Computed values

crystal & symmetry & case & theory & remark & result \\
\hline
amorphous InGaZnO4 of low density (4.75 g/cm³) & - & O atom (bonded to 4 Zn; 3.62 Å from the defect) at an O vacancy (charge +2; the missing O was bonded to 1 In and 2 Ga; nearest metals In at 2.5 Å, Ga at 2.6 Å, Ga at 2.8 Å, Zn at 3.3 Å and Zn at 3.3 Å) & r2SCAN & not checked against measurements; a learned potential made the glass; without the cell's charged background, about 0.2 eV higher per unit of positive charge; with the core hole its sign may differ & initial-state O 1s binding-energy shift (relative to its element's mean in the defect-free film) 0.18 eV; initial-state O 1s binding-energy shift (relative to the same atom without the defect) 0.24 eV \\
α-quartz silica & - & Zn atom occupying a Si lattice site (Zn$_{\mathrm{Si}}$), total spin moment of 1 μB in the -1 charge state and 0 μB in the -2 charge state & HSE06 & - & mass-weighted displacement ΔQ between the charge states (-1/-2) 2.45 amu^½ Å; largest displacement of an atom between the charge states (-1/-2) 0.23 Å \\
acetylacetone (enol) adsorbed on bare Si(100), with buckled dimers (p(2×2)) & - & intact molecule, surface coverage 0.85 nm^-2 & ωB97M-V//r²SCAN+rVV10 & the same calculation in r2SCAN+rVV10 missed its lab check; at best metastable, as a reacted form is lower in r2SCAN+rVV10 & adsorption energy (negative if bound) -2.89 eV \\
diamond-cubic germanium & Fd$\bar{3}$m & substitutional Pt (Pt$_{\mathrm{Ge}}$), at the measured lattice, charge -2, atom: Ge with 1 Pt at 2.36 Å and 3 Ge at 2.42 to 2.49 Å, 2.4 Å from the defect & r2SCAN & - & Bader charge of Ge (ground state) 0.28 e; change in the Bader charge of Ge (from the perfect crystal) 0.28 e \\
Cl on O's site in a stack of amorphous HfO2 between Pt(111) electrodes & - & 2.1 Å from the electrode's outer plane at interface 1, at a site bonded to 2 Hf + 1 Pt, 9.9×10¹³ per cm² & PBEsol & one site in one model; includes another atom's leaving its site; includes a wider rearrangement of the stack; another form of the defect shifts it differently; only its sign was checked against measurements & shift of the electron barrier (positive if the effective work function rises) -0.39 eV \\
hafnium interstitial in amorphous Ti$_{37}$Al$_{27}$C$_{36}$ & - & largest-void insertion with ionic relaxation, mean of the per-site values & r2SCAN & not checked against measurements; a learned potential made the glass & solution energy (against bulk Hf) -0.37 eV \\
interstitial N in the Mo(110) subsurface & - & adsorbate density 5.3 N nm⁻² (3/cell), lowest-energy position of the weakest-bound atom for depths from 2.15 to 4.3 Å, remaining adsorbates on the surface & BEEF-vdW on rescaled rev-vdW-DF2 geometries & the same calculation in rev-vdW-DF2 missed its lab check on pure metals & energy relative to N on the surface 1.74 eV \\
monoclinic ordered Ga$_{0.125}$Al$_{0.875}$N & Cm & B interstitial (B$_{\mathrm{i}}$), chemically ordered alloy & DD-RSH-CAM & a lower state may be missing; this method missed its lab check on levels & zero phonon line (hole capture at charge +2) 3.03 eV; relaxation energy (hole capture at charge +2) 1.43 eV; mean phonon energy (hole capture at charge +2) 88 meV; lower bound on the Huang Rhys factor (hole capture at charge +2) 16.3; classical barrier to nonradiative capture (hole capture at charge +2) 0.44 eV; emission peak if radiative (hole capture at charge +2) 1.60 eV \\